Formula	Case	Method	Remark	Infrared intensity I_⊥ (per cell, field perpendicular to the surface plane) [km/mol]
alpha-cristobalite SiO₂ (101) surface carrying 4.9 × 10¹⁴ single silanols/cm²	band of the symmetric C-H stretch of CH3 bonded to Si (3 modes per cell) at the reacting site before the step O-SiMe3* + SiH(NMe2)3 → O-SiH(NMe2)2* + SiMe3(NMe2) (earlier: SiMe3(NMe2) binds at O-H and loses NMe2 as HNMe2), 1.6 nm² cell	rev-vdW-DF2	not checked against measurements	2.5
Si(100)-2×1 saturated with one NH₂ and one H per dimer (NH₂ groups aligned on one side of the row)	band of the wag of CH2 bonded to C and N (mixed with the umbrella of CH3 bonded to C; 3 modes per cell) at the reacting site after the step N-H* + Hf(NEtMe)4 → N-Hf(NEtMe)3* + HNEtMe, 1.2 nm² cell	r²SCAN+rVV10	not checked against measurements; the product may have lower forms	1.5